DFT results

In5Ga2SbN8 (space group P3m1), on the lattice of In5Ga2AlN8 / TPSS / electronic density of states near the Fermi level (within about 0.4 eV) 0.127 states/eV per atom
SrMnSO6 (space group P312) / SevenNet-l3i5 (machine-learned potential) / C<sub>44</sub> 35.72 GPa / ν (Hill average) 0.299 / longitudinal sound velocity v<sub>l</sub> (polycrystalline) 6.329 km s⁻¹ / speed of sound (shear waves, polycrystal) 3.388 km s⁻¹ / Θ<sub>D</sub> (elastic) 487.4 K
Y<sub>2</sub>ScInN (space group P4/mmm, no. 123) / WC / electronic density of states near the Fermi level (within about 0.2 eV) 0.439 states/eV per atom
Zr<sub>2</sub>CrAu (space group P4/mmm, no. 123), same cell size and shape as Zr<sub>2</sub>MoAu / DFT (PBEsol) / K<sub>0</sub> 122 GPa
C<sub>7</sub>H<sub>4</sub>Cl<sub>2</sub>O (space group P2<sub>1</sub>, no. 4), (001)-plane biaxial strain: +1.5% / rVV10 / electron band mass 3.39 m0
GaAl4BP6 (space group P3m1) / HSE06 hybrid DFT / cell volume per atom 19.0 Å³ per atom
Ni<sub>2</sub>Ru<sub>3</sub> (space group Immm, no. 71) / PBEsol+DMFT / max. long-lived d moment (PM state) 0.194 μ_B / largest instantaneous d-shell magnetic moment 1.588 μ_B / QP mass enhancement 1.410
Ca2LaCuSe4 (space group Cmmm) / HSE12s / computed energy gap 2.24 eV
MgCdZnSnS4 (space group I-4) / LMBJ / electron band mass 0.67 m0
MgBi2O6 (space group C2/m) / SCAN / heat of formation -1.17 eV per atom
Fe<sub>2</sub>TlO<sub>3</sub> (space group Cmcm, no. 63) / DFT (PBEsol) / density 5.608 g/cm3 / ⟨d<sub>NN</sub>⟩ 1.926 Å / cell length a 9.003 Å / unit-cell edge length b 9.506 Å / cell length c 5.039 Å / average distance from the O site to its first coordination shell 1.866 Å
Pb<sub>3</sub>SnSeTe<sub>2</sub>S (space group Pmm2, no. 25), (001)-plane biaxial strain: -0.8% / HSE06 hybrid DFT (remark: doubtful: the cells may differ in a second way, such as a distortion that only some of them made, so their differences needn't come from the stated change) / computed energy gap 0.36 eV
Ca3Mn2CoRu3P6 (space group F222) / DFT (PBEsol) / cell volume per atom 15.0 Å³ per atom
SrC4O4 (space group I41/amd) / MS0 (remark: doubtful: it includes the strain energy of another functional's geometry) / heat of formation -1.24 eV per atom
TaPtSi (space group Pnma, no. 62), (001)-plane biaxial strain: -0.75% / DFT (PBEsol) / electronic density of states near the Fermi level (within about 0.4 eV) 0.521 states/eV per atom / ΔE vs. the undeformed cell 1.910 meV/atom / average in-plane stress (σ<sub>xx</sub> + σ<sub>yy</sub>)/2 (tensile > 0) -2.745 GPa
CdGa<sub>2</sub>SnAs<sub>4</sub> (space group I-42m, no. 121) / r2SCAN meta-GGA / cell length a 5.880 Å / cell length c 11.79 Å / density 5.461 g/cm3 / ⟨d<sub>NN</sub>⟩ 2.517 Å